Calculated properties

monoclinic HfSe2Te4Zr2 (No. 8), 2D form, 1 layer by HSE03 => ionization potential (IP) 4.98 eV
tetragonal Ca4GeS5 (No. 79), (100) slab, 17.7 Å film by r2SCAN meta-GGA => ionization potential (IP) 4.44 eV
monoclinic Bi2I2SSe (No. 6), 2D form, 2 layers by r2SCAN+D3(BJ) (remark: doubtful) => ionization potential (IP) 6.18 eV
orthorhombic Cl2LiRb (No. 63), (100) slab, 10.2 Å film by HSE06 hybrid DFT => ionization potential (IP) 7.18 eV
monoclinic BiInS2 (No. 12), (010) slab, 9.3 Å film by HSE06 hybrid DFT => ionization potential (IP) 4.89 eV
tetragonal Cl4Cu2Zn (No. 121), (101) slab, 9.5 Å film by HSE06 hybrid DFT => ionization potential (IP) 6.79 eV
cubic CaF2, (311) slab, 16.3 Å film by r2SCAN meta-GGA => ionization potential (IP) 7.67 eV [measured: CaF2 (Fm-3m): ionisation energy = 11.96 eV (printed as work function, Fermi energy plus half the gap)]
SbScSe2Te, sulfur-for-tellurium substitution (next to 3 Sb) in a sheet, 1 in 6 by AM05 (remark: doubtful) => ionization potential (IP) 4.78 eV
GeHgS, thin film exposing the (11-20) face, about 9 Å thick by DFT-LDA => ionization potential (IP) 4.94 eV
monoclinic Al2Te5 (No. 12), 2D form, 3 layers by DFT-LDA => ionization potential (IP) 4.99 eV
orthorhombic Cd3S3Se2Zn2 (No. 44), (100) slab, 6.0 Å film by DFT-LDA => ionization potential (IP) 5.67 eV
orthorhombic Ge3Sn (No. 25), (110) slab, 10.6 Å film, hydrogen-capped by HSE06 hybrid DFT => ionization potential (IP) 4.81 eV
AgCuF6 (R-3), (11-20) surface, 5.2 Å film by r2SCAN meta-GGA => ionization potential (IP) 9.33 eV
α-cristobalite BeF2 (No. 92), (001) slab, 9.9 Å film by r2SCAN meta-GGA => ionization potential (IP) 9.83 eV
tetragonal HfO2 (No. 137), (101) slab, 8.8 Å film by DFT-LDA => ionization potential (IP) 7.04 eV
monoclinic PtS5Se5Sn4 (No. 8), 2D form, 2 layers by r2SCAN+D3(BJ) (remark: doubtful) => ionization potential (IP) 6.25 eV
rhombohedral As3Ga3InP (No. 160), (11-20) slab, 10.1 Å film by r2SCAN+D4 => ionization potential (IP) 5.19 eV
cubic PbTe2 (No. 205), (001) slab, 11.4 Å film by DFT-LDA => ionization potential (IP) 4.47 eV
LaSr2Te3, thin film exposing the (11-20) face, about 9 Å thick ({110} on the underlying cubic axes), with Pb for the outermost Sr by r2SCAN meta-GGA => ionization potential (IP) 3.76 eV
MgHgTe2 (Pmn21), (100) surface, 11.5 Å film by DFT-LDA => ionization potential (IP) 5.51 eV
LiScSi2O6 (C2/c), (001) surface, 7.5 Å film by r2SCAN+D3(BJ) => ionization potential (IP) 6.13 eV
rhombohedral In2STe (No. 160), 2D form, 3 layers by HSE06+D3 (remark: doubtful) => ionization potential (IP) 6.11 eV
PbCl2, (001) film, about 9 Å thick, with F for the outermost Cl by DFT-LDA => ionization potential (IP) 6.41 eV
CaCl2, thin film exposing the (101) face, about 14 Å thick, with I for the outermost Cl by HISS => ionization potential (IP) 7.47 eV